When Cl on O's site next to a vacancy of O in monoclinic ZrO2 (P21/c) (charge +2, spin 1/2, on the O site with 3 Zr at a mean 2.09 Å and the O site with 3 Zr at a mean 2.09 Å, about C1 symmetry, nucleus: Zr with 6 O at 2.05 to 2.27 Å, with the most spin) is calculated with hybrid DFT (HSE06), the net spin within the atom's Voronoi cell is 0.241 electrons, the spin-up minus spin-down s occupation in the atom's PAW sphere is 0.018 electrons, the net p-electron spin within the atom's projector augmented-wave sphere is 0.006 electrons, the Nd↑ − Nd↓ in the atom's PAW sphere is 0.104 electrons and the atomic f spin population ρf (PAW sphere) is 0.001 electrons.

When the intermediate in the aqueous cleavage of the Hf-N bond of HfF3-NHHf(OH)3 (a cluster model of the oxidised surface of a nitride of Hf) by HCl (3 further explicit waters, etchant at 1 mol/L, its parts already together, a path on which the metal first binds the new group; at this point: with the bond whole and a new group other than water on the metal) is calculated with ωB97M-V/SMD//B3LYP-D4, the Hf–N(leaving group) Wiberg bond index is 0.49, the IAO partial charge of the central Hf is 1.74 e and the leaving-nitrogen IAO charge is -0.98 e.

We ran PBE0-D3(BJ)//ωB97X-D3(BJ) (ωB97X-V for some structures) on WH(O)F3 + AlH3 → WH2(O)F2 + AlH2F (gas-phase ligand exchange) (remark: not checked against measurements; the saddle lies below the separated products) and found that its ΔH‡ (298 K, singlet path, vs. separated reactants) is -83.5 kJ/mol.

When the defect formed when C substituted on the Ca site rearranges in Al4Ca (I4/mmm, #139) is calculated with LAK + defect scattering theory (remark: not checked against measurements; a host atom left its site as it relaxed; may depend on the cell's size), the orientationally averaged specific residual resistivity (dilute limit) is 88.1 μΩ cm per at.%.